Calculated properties

MoSSe/WSe₂ van der Waals heterostructure
functional: r²SCAN+rVV10 with HSE06 band edges
conduction-band edge of MoSSe above that of WSe₂: -0.122 eV

MoS₂/ZrSe₂ van der Waals heterostructure
functional: r²SCAN+rVV10 with HSE06 band edges
conduction-band edge of MoS₂ above that of ZrSe₂: 0.733 eV

WSe2 on PtSe2
functional: r²SCAN+rVV10 with HSE06 band edges
conduction-band edge of WSe₂ above that of PtSe₂: 0.523 eV

WSSe on WSeS
functional: r²SCAN+rVV10 with HSE06 band edges
conduction-band edge of WSSe above that of WSeS: 0.659 eV

TeO₂/GeS van der Waals heterostructure
functional: r²SCAN+rVV10 with HSE06 band edges
conduction-band edge of TeO₂ above that of GeS: 0.144 eV

SiH on HfS2
functional: r²SCAN+rVV10 with HSE06 band edges
conduction-band edge of SiH above that of HfS₂: 2.25 eV

TiNBr on PtSe2
functional: r²SCAN+rVV10 with HSE06 band edges
conduction-band edge of TiNBr above that of PtSe₂: -1.24 eV

PtSe₂/MoS₂ van der Waals heterostructure
functional: r²SCAN+rVV10 with HSE06 band edges
conduction-band edge of PtSe₂ above that of MoS₂: 0.0257 eV

ZrNCl/GaS van der Waals heterostructure
functional: r²SCAN+rVV10 with HSE06 band edges
conduction-band edge of ZrNCl above that of GaS: -1.02 eV

MoSeS on WS2
functional: r²SCAN+rVV10 with HSE06 band edges
conduction-band edge of MoSeS above that of WS₂: -0.554 eV

MoTeS/WSSe van der Waals heterostructure
functional: r²SCAN+rVV10 with HSE06 band edges
conduction-band edge of MoTeS above that of WSSe: -1.36 eV

ZrSSe on WSi2N4
functional: r²SCAN+rVV10 with HSE06 band edges
conduction-band edge of ZrSSe above that of WSi₂N₄: -2.00 eV

PdS2 on HfS2
functional: r²SCAN+rVV10 with HSE06 band edges
conduction-band edge of PdS₂ above that of HfS₂: 0.844 eV

PtTeS/W₀.₅Mo₀.₅Se₂ van der Waals heterostructure
functional: r²SCAN+rVV10 with HSE06 band edges
remark: unreliable, as it has next to no gap
conduction-band edge of PtTeS above that of W0.5Mo0.5Se2: -1.43 eV

PtTeS on HfSSe
functional: r²SCAN+rVV10 with HSE06 band edges
conduction-band edge of PtTeS above that of HfSSe: -0.426 eV

MoTe₂/WS₂ van der Waals heterostructure
functional: r²SCAN+rVV10 with HSE06 band edges
conduction-band edge of MoTe₂ above that of WS₂: 0.0701 eV